At the r²SCAN level, an O atom (bonded to 4 In; 3.52 Å from the defect) at an O vacancy holding one H (charge +1; as H on metal; the missing O was bonded to 3 In; nearest metals In at 2.1 Å, In at 2.3 Å, In at 2.4 Å, Zn at 3.1 Å and In at 3.8 Å) in amorphous indium zinc oxide with an atomic In:Zn ratio of 5:1 (remark: not checked against measurements; a learned potential made the glass; without the cell's charged background, about 0.2 eV higher per unit of positive charge; with the core hole its sign may differ) shows an initial-state O 1s binding-energy shift (relative to its element's mean in the defect-free film) of 0.12 eV and an initial-state O 1s binding-energy shift (relative to the same atom without the defect) of 0.12 eV.
At the r²SCAN level, an O atom (bonded to 2 In and 2 Zn; 3.16 Å from the defect) at an O vacancy (charge +2; the missing O was bonded to 2 In and 2 Zn; nearest metals Zn at 2.1 Å, In at 2.2 Å, In at 2.6 Å, Zn at 2.8 Å and Zn at 3.1 Å) in a-InGaZnO (In:Ga:Zn = 5:1:6) (remark: not checked against measurements; a learned potential made the glass; without the cell's charged background, about 0.2 eV higher per unit of positive charge; with the core hole its sign may differ) shows an initial-state O 1s binding-energy shift (relative to its element's mean in the defect-free film) of 0.42 eV and an initial-state O 1s binding-energy shift (relative to the same atom without the defect) of 0.40 eV.
At the r²SCAN level, an O atom (bonded to 2 In and 1 Ga; 2.87 Å from the defect) at an O vacancy holding two H (charge 0; as two H on metals; the missing O was bonded to 4 In; nearest metals In at 2.1 Å, In at 2.2 Å, In at 2.3 Å, In at 2.4 Å and Ga at 3.2 Å) in a-InGaZnO (In:Ga:Zn = 4:1:1) (remark: not checked against measurements; a learned potential made the glass; with the core hole its sign may differ) shows an initial-state O 1s binding-energy shift (relative to its element's mean in the defect-free film) of 0.25 eV and an initial-state O 1s binding-energy shift (relative to the same atom without the defect) of 0.02 eV.
At the r²SCAN level, an O atom (bonded to 2 In and 2 Zn; 3.97 Å from the defect) at interstitial H (charge -1; as a hydroxyl; nearest metals In at 2.6 Å, Zn at 2.6 Å, In at 2.6 Å, In at 2.9 Å and Zn at 2.9 Å) in amorphous indium zinc oxide with an atomic In:Zn ratio of 1:1 (remark: not checked against measurements; a learned potential made the glass; metals trap two of the electrons, and in HSE06 such forms are almost never as stable as charge +1; includes a lasting rearrangement of the glass; without the cell's charged background, about 0.2 eV higher per unit of positive charge; with the core hole its sign may differ) shows an initial-state O 1s binding-energy shift (relative to its element's mean in the defect-free film) of 0.22 eV and an initial-state O 1s binding-energy shift (relative to the same atom without the defect) of 0.05 eV.
At the r²SCAN level, an O atom (bonded to 3 In and 1 Ga; 3.79 Å from the defect) (the lower in shift of 2 such) at interstitial H (charge +1; as a hydroxyl; nearest metals In at 2.5 Å, In at 2.6 Å, In at 2.8 Å, Ga at 2.8 Å and In at 3.1 Å) in amorphous indium gallium oxide with an atomic In:Ga ratio of 2:1 (remark: not checked against measurements; a learned potential made the glass; without the cell's charged background, about 0.2 eV higher per unit of positive charge; with the core hole its sign may differ) shows an initial-state O 1s binding-energy shift (relative to its element's mean in the defect-free film) of -0.63 eV and an initial-state O 1s binding-energy shift (relative to the same atom without the defect) of 0.11 eV.
At the r²SCAN level, an O atom (bonded to 3 In; 3.93 Å from the defect) at an O vacancy (charge 0; the missing O was bonded to 4 In; nearest metals In at 1.8 Å, In at 2.0 Å, In at 2.4 Å, In at 2.7 Å and In at 3.9 Å) in a-InGaZnO (In:Ga:Zn = 10:1:1) (remark: not checked against measurements; a learned potential made the glass; with the core hole its sign may differ) shows an initial-state O 1s binding-energy shift (relative to its element's mean in the defect-free film) of -0.40 eV and an initial-state O 1s binding-energy shift (relative to the same atom without the defect) of -0.20 eV.
At the r²SCAN level, an O atom (bonded to 1 In and 3 Zn; 2.75 Å from the defect) at interstitial H (charge +1; as a hydroxyl; nearest metals Zn at 2.4 Å, In at 2.5 Å, Zn at 2.5 Å, In at 2.6 Å and Zn at 3.0 Å) in amorphous In-Zn oxide (In:Zn = 1:3) (remark: not checked against measurements; a learned potential made the glass; without the cell's charged background, about 0.2 eV higher per unit of positive charge; with the core hole its sign may differ) shows an initial-state O 1s binding-energy shift (relative to its element's mean in the defect-free film) of 0.29 eV and an initial-state O 1s binding-energy shift (relative to the same atom without the defect) of 0.05 eV.
At the r²SCAN level, an O atom (bonded to 2 Ga and 2 Zn; 3.29 Å from the defect) at interstitial H (charge -1; as a hydroxyl; nearest metals Zn at 2.2 Å, Zn at 2.5 Å, Ga at 2.7 Å, Ga at 2.8 Å and Ga at 3.0 Å) in amorphous gallium zinc oxide with an atomic Ga:Zn ratio of 1:1 (remark: not checked against measurements; a learned potential made the glass; metals trap two of the electrons; without the cell's charged background, about 0.2 eV higher per unit of positive charge; with the core hole its sign may differ) shows an initial-state O 1s binding-energy shift (relative to its element's mean in the defect-free film) of 0.14 eV and an initial-state O 1s binding-energy shift (relative to the same atom without the defect) of 0.06 eV.
At the r²SCAN level, an O atom (bonded to 3 Ga; 2.62 Å from the defect) at interstitial H (charge +1; as a hydroxyl; nearest metals Ga at 2.4 Å, Ga at 2.4 Å, Ga at 2.6 Å, Zn at 2.7 Å and Zn at 3.1 Å) in amorphous gallium zinc oxide with an atomic Ga:Zn ratio of 5:1 (remark: not checked against measurements; a learned potential made the glass; without the cell's charged background, about 0.2 eV higher per unit of positive charge; with the core hole its sign may differ) shows an initial-state O 1s binding-energy shift (relative to its element's mean in the defect-free film) of -0.18 eV and an initial-state O 1s binding-energy shift (relative to the same atom without the defect) of 0.12 eV.
According to r²SCAN, an O atom (bonded to 3 Ga; 3.91 Å from the defect) at an O vacancy with one H 2.3 Å away (charge -1; as H on metal; the missing O was bonded to 1 In and 3 Ga; the metals nearest to the vacant site are Ga at 1.6 Å, Ga at 1.7 Å, Ga at 2.3 Å, In at 2.7 Å and Ga at 3.3 Å) in amorphous indium gallium oxide with an atomic In:Ga ratio of 1:2 (remark: not checked against measurements; a learned potential made the glass; metals trap two of the electrons, and in HSE06 such forms are almost never as stable as charge +1; without the cell's charged background, about 0.2 eV higher per unit of positive charge; with the core hole its sign may differ) has an initial-state O 1s binding-energy shift (relative to its element's mean in the defect-free film) of -0.11 eV and an initial-state O 1s binding-energy shift (relative to the same atom without the defect) of -0.03 eV.
At the r²SCAN level, an O atom (bonded to 2 Ga and 1 Zn; 2.91 Å from the defect) at interstitial H (charge -1; as H on metal; nearest metals Zn at 1.6 Å, Zn at 1.7 Å, Zn at 2.8 Å, Zn at 3.1 Å and Zn at 3.2 Å) in amorphous gallium zinc oxide with an atomic Ga:Zn ratio of 1:5 (remark: not checked against measurements; a learned potential made the glass; usually not the lowest form at this charge; includes a lasting rearrangement of the glass; without the cell's charged background, about 0.2 eV higher per unit of positive charge; with the core hole its sign may differ) shows an initial-state O 1s binding-energy shift (relative to its element's mean in the defect-free film) of -0.09 eV and an initial-state O 1s binding-energy shift (relative to the same atom without the defect) of 0.09 eV.
According to r²SCAN, an O atom (bonded to 1 In, 1 Ga and 1 Zn; 3.42 Å from the defect) at an O vacancy holding two H (charge +2; as one H on metal and a hydroxyl; the missing O was bonded to 1 Ga and 2 Zn; nearest metals Ga at 1.9 Å, Zn at 2.0 Å, Zn at 2.5 Å, Ga at 3.3 Å and Zn at 3.4 Å) in a-InGaZnO (In:Ga:Zn = 1:1:2) (remark: not checked against measurements; a learned potential made the glass; without the cell's charged background, about 0.2 eV higher per unit of positive charge; with the core hole its sign may differ) has an initial-state O 1s binding-energy shift (relative to its element's mean in the defect-free film) of 0.34 eV and an initial-state O 1s binding-energy shift (relative to the same atom without the defect) of 0.33 eV.
At the r²SCAN level, an O atom (of a hydroxyl; neighbours In at 2.15 Å (which has 6 O), In at 2.17 Å (5 O), In at 2.40 Å (6 O); H at 0.994 Å; 0.99 Å from the defect) at interstitial H (charge +1; as a hydroxyl; nearest metals In at 2.6 Å, Ga at 2.6 Å, In at 2.7 Å, In at 3.1 Å and In at 3.2 Å) in a-InGaZnO (In:Ga:Zn = 2:1:3) (remark: not checked against measurements; a learned potential made the glass; includes a lasting rearrangement of the glass; without the cell's charged background, about 0.2 eV higher per unit of positive charge; with the core hole its sign may differ) shows an initial-state O 1s binding-energy shift (relative to its element's mean in the defect-free film) of 0.64 eV and an initial-state O 1s binding-energy shift (relative to the same atom without the defect) of 0.45 eV.
At the r²SCAN level, an O atom (bonded to 1 In, 1 Ga and 1 Zn; 3.87 Å from the defect) at interstitial H (charge -1; as a hydroxyl; nearest metals Zn at 2.5 Å, Zn at 2.6 Å, In at 2.8 Å, Ga at 2.9 Å and Zn at 3.1 Å) in low-density a-InGaZnO4 (ρ = 5.24 g/cm³) (remark: not checked against measurements; a learned potential made the glass; the structure isn't a minimum in HSE06; metals trap two of the electrons, and in HSE06 such forms are almost never as stable as charge +1; without the cell's charged background, about 0.2 eV higher per unit of positive charge; with the core hole its sign may differ) shows an initial-state O 1s binding-energy shift (relative to its element's mean in the defect-free film) of -0.25 eV and an initial-state O 1s binding-energy shift (relative to the same atom without the defect) of 0.31 eV.
According to r²SCAN, an O atom (bonded to 4 In; 3.57 Å from the defect) at interstitial H (charge -1; as H on metal; nearest metals In at 1.8 Å, Ga at 2.1 Å, In at 2.7 Å, In at 2.9 Å and In at 3.3 Å) in amorphous indium gallium oxide with an atomic In:Ga ratio of 3:1 (remark: not checked against measurements; a learned potential made the glass; usually not the lowest form at this charge; without the cell's charged background, about 0.2 eV higher per unit of positive charge; with the core hole its sign may differ) has an initial-state O 1s binding-energy shift (relative to its element's mean in the defect-free film) of 0.31 eV and an initial-state O 1s binding-energy shift (relative to the same atom without the defect) of 0.04 eV.
At the r²SCAN level, an O atom (bonded to 4 Ga; 2.26 Å from the defect) at an O vacancy (charge +2; the missing O was bonded to 3 Ga; nearest metals Ga at 2.0 Å, Ga at 2.0 Å, Ga at 2.3 Å, Ga at 2.8 Å and Ga at 3.0 Å) in amorphous indium gallium oxide with an atomic In:Ga ratio of 1:5 (remark: not checked against measurements; a learned potential made the glass; without the cell's charged background, about 0.2 eV higher per unit of positive charge; with the core hole its sign may differ) shows an initial-state O 1s binding-energy shift (relative to its element's mean in the defect-free film) of 0.78 eV and an initial-state O 1s binding-energy shift (relative to the same atom without the defect) of 0.75 eV.